Task: estimate the r2SCAN result for CuGe$_{2}$P$_{3}$ (Imm2).
Answer: Cu 3d orbital occupancy per atom 9.7, occupied Cu 3d band center relative to the Fermi level -3.64 eV, Ge 4s orbital occupancy per atom 1.3, occupied Ge 4s band center relative to the Fermi level -10.76 eV, Ge 4p orbital occupancy per atom 2.4 and P 3p orbital occupancy per atom 3.7

Task: estimate the r2SCAN result for In$_{2}$Pd$_{9}$Hf (P4/mmm).
Answer: Hf 5d orbital occupancy per atom 2.7, occupied Hf 5d band center relative to the Fermi level -3.05 eV, Pd 4d orbital occupancy per atom 9.3, occupied Pd 4d band center relative to the Fermi level -2.63 eV, In 5s orbital occupancy per atom 1.2 and occupied In 5s band center relative to the Fermi level -5.72 eV

Task: estimate the r2SCAN+rVV10 result for BaCa2LaTe4 (P2/m).
Answer: Ba 5p orbital occupancy per atom 6.0, occupied Ba 5p band center relative to the Fermi level -14.54 eV, La 5d orbital occupancy per atom 2.1, La 4f orbital occupancy per atom 0.2, occupied La 4f band center relative to the Fermi level -2.71 eV and Te 5s orbital occupancy per atom 1.8

Q: What does r2SCAN give for Rh$_{4}$CoFe (P4/mmm)?
A: The Fe 3d orbital occupancy per atom is 6.5, the occupied Fe 3d band center relative to the Fermi level is -3.65 eV, the Co 3d orbital occupancy per atom is 7.6, the occupied Co 3d band center relative to the Fermi level is -2.98 eV, the Rh 4d orbital occupancy per atom is 8.3 and the occupied Rh 4d band center relative to the Fermi level is -2.91 eV.

Q: What does r2SCAN+rVV10 give for In$_{9}$Ba$_{19}$N$_{9}$ (C2/m)?
A: The Ba 5p orbital occupancy per atom is 5.9, the occupied Ba 5p band center relative to the Fermi level is -13.04 eV, the In 5s orbital occupancy per atom is 1.4, the occupied In 5s band center relative to the Fermi level is -4.64 eV, the In 5p orbital occupancy per atom is 2.3 and the occupied In 5p band center relative to the Fermi level is -1.40 eV.

Q: What does r2SCAN+rVV10 give for C15H13NO3 (P-1)?
A: The C 2p orbital occupancy per atom is 2.7, the VBM-referenced center of mass of the occupied C 2p partial DOS is -5.31 eV, the H 1s orbital occupancy per atom is 0.7, the VBM-referenced center of mass of the occupied H 1s partial DOS is -5.71 eV, the O 2p orbital occupancy per atom is 4.5 and the VBM-referenced center of mass of the occupied O 2p partial DOS is -4.28 eV.

Q: What does r2SCAN+rVV10 give for C$_{8}$H$_{15}$Cl$_{3}$N$_{2}$O$_{4}$ (P2$_{1}$)?
A: The N 2p orbital occupancy per atom is 4.0, the VBM-referenced center of mass of the occupied N 2p partial DOS is -6.83 eV, the Cl 3p orbital occupancy per atom is 5.0 and the VBM-referenced center of mass of the occupied Cl 3p partial DOS is -2.57 eV.

Task: estimate the r2SCAN result for ZrIn2Al (I-4m2).
Answer: Al 3p orbital occupancy per atom 2.1 and occupied Al 3p band center relative to the Fermi level -3.06 eV

Q: What does r2SCAN give for Ru$_{2}$Y$_{5}$ (C2/c)?
A: The Y 4d orbital occupancy per atom is 1.9, the occupied Y 4d band center relative to the Fermi level is -1.72 eV, the Ru 4d orbital occupancy per atom is 7.6 and the occupied Ru 4d band center relative to the Fermi level is -1.98 eV.

Q: What does r2SCAN give for Mn$_{2}$S$_{3}$ (C2/m)?
A: The Mn 3d orbital occupancy per atom is 5.2, the occupied Mn 3d band center relative to the Fermi level is -3.83 eV, the S 3p orbital occupancy per atom is 4.8 and the occupied S 3p band center relative to the Fermi level is -3.66 eV.

Task: estimate the r2SCAN+rVV10 result for C16H28Cl2N4NiO8 (P-1).
Answer: N 2p orbital occupancy per atom 3.6, VBM-referenced center of mass of the occupied N 2p partial DOS -5.47 eV, H 1s orbital occupancy per atom 0.6, VBM-referenced center of mass of the occupied H 1s partial DOS -5.53 eV, Ni 3d orbital occupancy per atom 8.5 and VBM-referenced center of mass of the occupied Ni 3d partial DOS -1.03 eV

Task: estimate the r2SCAN result for AuLuPbS$_{3}$ (Cmcm).
Answer: Pb 6s orbital occupancy per atom 1.9, VBM-referenced center of mass of the occupied Pb 6s partial DOS -7.29 eV, Pb 6p orbital occupancy per atom 1.5, Lu 5d orbital occupancy per atom 1.8, Lu 4f orbital occupancy per atom 14 and VBM-referenced center of mass of the occupied Lu 4f partial DOS -4.38 eV